Calculated properties

## InGaZnO4 (P2/m), Ir on Ga's site, Ga and Zn ordered in rows, charge +3, spin 1/2, about Cs symmetry, nucleus: In with 6 O at 2.15 to 2.33 Å, 3.73 Å from the atom with the most spin
r²SCAN on HSE06 geometries results
quadrupole coupling eQVzz/h of ¹¹⁵In: 205 MHz
net spin on the atom (in its Voronoi cell): -0.001 electrons

## cubic indium sesquioxide, Oᵢ-Oᵢ associate, charge +1, spin 1/2, about C1 symmetry, nucleus: In with 6 O at 2.08 to 2.23 Å, 3.13 Å from the atom with the most spin
r²SCAN on HSE06 geometries results
quadrupole coupling eQVzz/h of ¹¹⁵In: 143 MHz
net spin on the atom (in its Voronoi cell): 0.001 electrons